First-principles data

At the r²SCAN level, B_C (next to 4 Si) in C6 Si5 Sn1 in No. 21 (1 in 12) shows a lattice parameter along the a axis of 4.477 Å, a b of 13.57 Å, a c of 4.489 Å, a mean distance between the dopant and its 4 nearest neighbours of 1.973 Å and a volumetric strain based on volume per atom of 1.999 %.

At the r²SCAN level, Lu_Sc in Fe4 Sc1 V1 in No. 216 (1 in 4) (remark: doubtful) shows a lattice parameter along the a axis of 6.937 Å, a mean distance between the dopant and its 16 nearest neighbours of 2.928 Å and a volumetric strain based on volume per atom of 1.163 %.

According to rVV10, S_Te (next to 1 Ga and 2 In) in Ga7 In1 Se6 Te2 in No. 1 (1 in 4) has a lattice parameter along the a axis of 3.923 Å, a b of 6.797 Å, a c of 16.91 Å, a mean distance between the dopant and its 3 nearest neighbours of 2.500 Å and a volumetric strain based on volume per atom of -2.022 %.

According to r²SCAN, Ni_Ir in Ir2 La1 Ta2 in No. 139 (5.56% Ni) has a lattice parameter along the a axis of 4.455 Å, a c of 10.66 Å, a mean distance between the dopant and its 5 nearest neighbours of 2.571 Å and a volumetric strain based on volume per atom of -0.481 %.

According to r²SCAN, a sheet of Hf1 S4 Zr1 has a lattice parameter along the a axis of 6.357 Å, a b of 7.343 Å and a separation of the outermost nuclei along the surface normal of 2.871 Å.

According to r²SCAN, Pd6Ag2Ge in P-62m has a lattice parameter along the a axis of 7.520 Å and a c of 2.850 Å.

At the r²SCAN level, Ti2Co3Al3 in P4mm shows a lattice parameter along the a axis of 3.768 Å and a c of 7.403 Å.

At the r²SCAN level, Ag2 Cu1 Ta1 Te4 in No. 111 shows a lattice parameter along the a axis of 6.392 Å and a c of 6.040 Å.

According to r²SCAN, O substituting for N (site 2 of 3) in Ti8Al2C3N3 in P3m1 (11.1% O) has a lattice parameter along the a axis of 3.025 Å, a c of 23.52 Å, a mean distance between the dopant and its 6 nearest neighbours of 2.205 Å and a volumetric strain based on volume per atom of 0.045 %.

According to r²SCAN, Ru_Si in N2 Si1 in No. 205 (6.25% Ru) has a lattice parameter along the a axis of 4.470 Å, a mean distance between the dopant and its 6 nearest neighbours of 2.005 Å and a volumetric strain based on volume per atom of 2.063 %.

According to r2SCAN+D3(BJ), Hf_Ta in Pd1 Se6 Ta2 in No. 12 (1 in 6) has a lattice parameter along the a axis of 12.55 Å, a b of 3.402 Å, a c of 10.52 Å, a mean distance between the dopant and its 7 nearest neighbours of 2.695 Å and a volumetric strain based on volume per atom of 0.943 %.

At the GGA-PBEsol level, C substituting for N in Fe3PtN in Pm-3m (12.5% C) shows a lattice parameter along the a axis of 3.799 Å, a mean distance between the dopant and its 6 nearest neighbours of 1.897 Å and a volumetric strain based on volume per atom of 0.105 %.

At the HSE level, Cr1 F6 Mg1 Rb1 in No. 149 shows a lattice parameter along the a axis of 5.254 Å and a c of 6.134 Å.

According to r²SCAN, Rh_Co in Co1 Ge1 Mn2 in No. 216 (1 in 8) (remark: doubtful: the run may have ended in a false, metastable or unconverged electronic or spin state) has a lattice parameter along the a axis of 5.930 Å and a mean distance between the dopant and its 8 nearest neighbours of 2.675 Å.

At the r²SCAN level, La2Pd2PAsO2 in P4mm shows a lattice parameter along the a axis of 4.195 Å and a c of 8.337 Å.

According to r²SCAN, V4PdS8 in I-4m2 has a lattice parameter along the a axis of 6.812 Å and a c of 9.634 Å.

At the r2SCAN+D3(BJ) level, Pt1 Se3 Te1 Ti1 in No. 8 shows a lattice parameter along the a axis of 13.95 Å, a b of 3.646 Å, a c of 6.144 Å, a ρ of 7.188 g/cc, a mean nearest-neighbour distance of 2.504 Å and an average distance d_avg from Ti to the 8 nearest atoms of 2.753 Å.

At the r²SCAN level, Br substituting for O (site 5 of 5) in BaTiO3 in C2221 (1 in 18) shows a lattice parameter along the a axis of 5.920 Å, a b of 10.06 Å, a c of 14.25 Å, a mean distance between the dopant and its 2 nearest neighbours of 2.583 Å and a volumetric strain based on volume per atom of 6.144 %.

According to r²SCAN, YZn4Ga2 in Cmmm has a lattice parameter along the a axis of 4.064 Å, a b of 14.42 Å, a c of 4.031 Å, a ρ of 6.886 g/cc, a mean nearest-neighbour distance of 2.579 Å and a separation of the closest pair of atoms of 2.428 Å.

At the r²SCAN level, Ti3Ni5 in P4/mmm shows a lattice parameter along the a axis of 3.073 Å, a c of 10.56 Å, a ρ of 7.277 g/cc, a mean nearest-neighbour distance of 2.504 Å and a separation of the closest pair of atoms of 2.462 Å.

According to r²SCAN, Cd_Mo in A15 Mo₃Si (1 in 24) has a lattice parameter along the a axis of 4.908 Å, a mean distance between the dopant and its 14 nearest neighbours of 2.884 Å and a volumetric strain based on volume per atom of 1.126 %.

According to r²SCAN, Mg4 Pb4 S7 Se1 in No. 12 has a lattice parameter along the a axis of 26.66 Å, a b of 3.949 Å and a c of 6.843 Å.

At the HSE level, Au_Sc in wolframite-type ScTaO₄ (1 in 4) shows a lattice parameter along the a axis of 4.800 Å, a b of 5.725 Å, a c of 5.136 Å, a mean distance between the dopant and its 6 nearest neighbours of 2.166 Å and a volumetric strain based on volume per atom of 1.231 %.

According to r²SCAN, S_Te in Ag2 Fr1 K1 Te2 in No. 164 (1 in 8) has a lattice parameter along the a axis of 4.774 Å, a c of 10.48 Å, a mean distance between the dopant and its 3 nearest neighbours of 2.562 Å and a volumetric strain based on volume per atom of -2.573 %.

At the r²SCAN level, Cd5 S3 Se3 Zn1 in No. 8 shows a lattice parameter along the a axis of 21.77 Å, a b of 4.186 Å and a c of 6.854 Å.

At the r²SCAN level, Ge3 N4 in No. 141 shows a lattice parameter along the a axis of 5.815 Å and a c of 8.222 Å.

At the r²SCAN level, Cu4 Fe1 S4 in No. 121 shows a lattice parameter along the a axis of 5.332 Å, a c of 10.53 Å, a ρ of 4.864 g/cc, a mean nearest-neighbour distance of 2.289 Å and an average distance d_avg from S to the 5 nearest atoms of 2.296 Å.

At the GGA-PBEsol level, Al1 Ga1 O4 Zn1 in No. 74 shows a lattice parameter along the a axis of 5.774 Å, a b of 5.849 Å, a c of 8.243 Å, a ρ of 5.394 g/cc, a mean nearest-neighbour distance of 1.937 Å and an average distance d_avg from Zn to the 4 nearest atoms of 1.964 Å.

According to r²SCAN, Ag_Si in tetragonal YSi₂ (5% Ag) has a lattice parameter along the a axis of 4.020 Å, a c of 14.32 Å, a mean distance between the dopant and its 3 nearest neighbours of 2.400 Å and a volumetric strain based on volume per atom of 0.449 %.

According to HSE, Pt substituting for Zn in Zn2PN3 in Cmc21 (1 in 12) has a lattice parameter along the a axis of 9.407 Å, a b of 5.526 Å, a c of 4.897 Å, a mean distance between the dopant and its 4 nearest neighbours of 2.210 Å and a volumetric strain based on volume per atom of 1.175 %.

According to r²SCAN, Cu_Au in Ag1 Au1 Ca1 Y1 in No. 216 (1 in 8) has a lattice parameter along the a axis of 7.200 Å, a mean distance between the dopant and its 8 nearest neighbours of 3.108 Å and a volumetric strain based on volume per atom of -0.299 %.

According to r²SCAN, Nb_Sn in perovskite CdSnO₃ (1 in 8) has a lattice parameter along the a axis of 5.615 Å, a b of 7.924 Å, a c of 5.492 Å, a mean distance between the dopant and its 6 nearest neighbours of 2.006 Å and a volumetric strain based on volume per atom of 0.828 %.